Calculated properties

Si-doped InP (F-43m, 6.1×10²⁰ cm⁻³, 3.12% of In sites substituted), ordered doping with neutral centers, lattice parameters constrained to undoped r2SCAN+rVV10 values, excluding spin-orbit coupling; HSE06 on r2SCAN geometries (remark: this method missed its lab check; the sampled k-points may miss some valleys); optical effective mass of the electrons 0.283 m_e; unscreened plasma energy 1.73 eV
P63mc phase of ZnO incorporating 2.6×10²¹ B atoms per cm³ in place of 6.25% of its Zn atoms, periodic charge-neutral doping, pristine r2SCAN lattice constants, SOC not included; HSE06 on r2SCAN geometries (remark: this method missed its lab check; the mass is rough, as the band is strongly mixed); optical effective mass of the electrons 0.633 m_e; unscreened plasma energy 2.40 eV
InGaZnO$_4$ (R3m) containing 1.4×10²¹ cm⁻³ of Ti_Zn defects (11.1% of Zn sites), crystalline, separate Ga and Zn layers, periodic dopants (q = 0), undoped r2SCAN cell, w/o SOC; TASK on r2SCAN geometries (remark: the same calculation in HSE06 missed its lab check); optical effective mass of the electrons 0.498 m_e; unscreened plasma energy 1.94 eV
3C-SiC:Bi (F-43m, 1.56% of C sites, [Bi] = 7.6×10²⁰ cm⁻³), periodic charge-neutral doping, pristine r2SCAN lattice constants, SOC not included; r2SCAN meta-GGA (remark: the same calculation in HSE06 missed its lab check); optical effective mass of the electrons 0.337 m_e; unscreened plasma energy 1.76 eV
P63mc phase of ZnO incorporating 2.6×10²¹ I atoms per cm³ in place of 6.25% of its O atoms, periodic charge-neutral doping, pristine r2SCAN lattice constants, SOC not included; r2SCAN meta-GGA (remark: the same calculation in HSE06 missed its lab check); optical effective mass of the electrons 0.604 m_e; unscreened plasma energy 2.46 eV
InGaZnO$_4$ (R3m) containing 3.1×10²¹ cm⁻³ of Hf_Zn defects (25% of Zn sites), crystalline, separate Ga and Zn layers, periodic dopants (q = 0), undoped r2SCAN cell, w/o SOC; LAK on r2SCAN geometries (remark: the same calculation in HSE06 missed its lab check); optical effective mass of the electrons 0.802 m_e; unscreened plasma energy 3.25 eV
Bi-doped Si$_3$Ge (P-4m2, 1.5×10²¹ cm⁻³, 12.5% of Ge sites substituted), ordered alloy, periodic dopants in charge state q = 0, undoped lattice parameters from r2SCAN, w/o SOC; LAK on r2SCAN geometries (remark: the same calculation in HSE06 missed its lab check; the sampled k-points may miss some valleys); optical effective mass of the electrons 0.457 m_e; unscreened plasma energy 2.13 eV
2H-MoSe$_2$:Re (P63/mmc, [Re] = 3.2×10²⁰ cm⁻³, 2% of Mo sites), layered crystal in bulk form, neutral dopant superlattice, r2SCAN+rVV10 cell parameters of the undoped host, SOC excluded; r2SCAN on r2SCAN+rVV10 geometries (remark: the same calculation in HSE06 missed its lab check; the sampled k-points may miss some valleys); optical effective mass of the electrons 0.686 m_e; unscreened plasma energy 0.806 eV